DFT results

r2SCAN predicts that RhSi2 (space group Fm-3m) (constrained to the RhGe2 lattice) has an electronic density of states near the Fermi level (within about 0.2 eV) of 0.349 states/eV per atom, an average band velocity magnitude at EF of 8.004 10⁵ m/s, a GH of 20.71 GPa, a polycrystalline Young's modulus (Hill) of 57.70 GPa, an elastic stiffness coefficient c11 of 106.2 GPa and an elastic stiffness coefficient c12 of 81.70 GPa.
HSE06 predicts that InSn3 (space group I-42d) has an electronic density of states near the Fermi level (within about 0.2 eV) of 0.440 states/eV per atom.
LDA predicts that Ru3Rh4Co (space group Amm2) has an electronic density of states near the Fermi level (within about 0.2 eV) of 1.316 states/eV per atom and a largest atomic spin magnetic moment of 0.000 Bohr magnetons.
HSE06 gives YB6 (space group Pm-3m) (-2% (110) biaxial strain) an electronic density of states near the Fermi level (within about 0.2 eV) of 0.102 states/eV per atom.
PBEsol predicts that La2NiCu (space group Amm2) (+6.75% shear strain between [100] and [001]) has an electronic density of states near the Fermi level (within about 0.2 eV) of 0.946 states/eV per atom, an average band velocity magnitude at EF of 2.836 10⁵ m/s, an E(ε) − E(0) of 4.610 meV/atom and a tangential stress of 1.037 GPa.
LDA gives La2Rh3Cd (space group R-3m) an electronic density of states near the Fermi level (within about 0.2 eV) of 0.586 states/eV per atom.
HSE06 predicts that In3Ag2Co2Sb3 (space group P3m1) (-3.6% uniaxial strain along [1-100]) has an electronic density of states near the Fermi level (within about 0.2 eV) of 0.365 states/eV per atom and a uniaxial stress σ (positive in tension) of -2.141 GPa.
r2SCAN+D3(BJ) predicts that PdAu2F5 (space group C2/m) (remark: doubtful) has an electronic density of states near the Fermi level (within about 0.2 eV) of 0.249 states/eV per atom.
PBEsol predicts that Pd2Si (space group P63/mmc) (at 15 GPa) has an electronic density of states near the Fermi level (within about 0.2 eV) of 0.403 states/eV per atom.
HSE06 predicts that LaPd4Ga (space group Cmmm) has an electronic density of states near the Fermi level (within about 0.2 eV) of 0.238 states/eV per atom.
PBEsol gives YV2Ru3 (space group P4/mmm) (at 12 GPa) an electronic density of states near the Fermi level (within about 0.2 eV) of 0.900 states/eV per atom.
LDA predicts that Ti5Pd (space group P4/mmm) (-0.8% uniaxial strain along [001]) has an electronic density of states near the Fermi level (within about 0.2 eV) of 1.315 states/eV per atom.
HSE12 predicts that SrMgPt2Si2 (space group P-3m1) has an electronic density of states near the Fermi level (within about 0.2 eV) of 0.255 states/eV per atom.
r2SCAN+SOC predicts that InLaAu2Zn2 (space group C2/m) has an electronic density of states near the Fermi level (within about 0.2 eV) of 0.486 states/eV per atom.
r2SCAN predicts that MgLaNi2Ga2 (space group P-3m1) has an electronic density of states near the Fermi level (within about 0.2 eV) of 0.561 states/eV per atom.
MS-B86bl gives Fe2PbSi (space group P4/mmm) an electronic density of states near the Fermi level (within about 0.2 eV) of 0.583 states/eV per atom, an average band velocity magnitude at EF of 4.296 10⁵ m/s, a spin polarisation near the Fermi level of -42.29 % and a largest atomic spin magnetic moment of 2.037 Bohr magnetons.